First-principles data

1. ordered Mg0.5Zn0.5O (space group P3m1, no. 156): r²SCAN, from the elastic constants compressional wave speed in the polycrystal 6.81 km s⁻¹, polycrystalline transverse sound velocity 3.29 km s⁻¹, Debye temperature (T_D) derived from the elastic tensor 484 K
2. BaZn2O3 (space group Immm, no. 71): r²SCAN, from the elastic constants compressional wave speed in the polycrystal 5.54 km s⁻¹, polycrystalline transverse sound velocity 2.91 km s⁻¹, Debye temperature (T_D) derived from the elastic tensor 405 K
3. chalcopyrite MgSnAs2 (space group I-42d): r²SCAN, from the elastic constants compressional wave speed in the polycrystal 4.44 km s⁻¹, polycrystalline transverse sound velocity 2.38 km s⁻¹, Debye temperature (T_D) derived from the elastic tensor 259 K